Calculated properties

| formula | symmetry | theory | remark | formation energy from the elements [eV/atom] | expt. |
|---|---|---|---|---|---|
| Cu3Si | Pm-3m | BEEF-vdW | doubtful: it includes the strain energy of another functional's geometry | 0.0 | Cu3Si (phase not stated): formation enthalpy = -13.6 kJ/mol |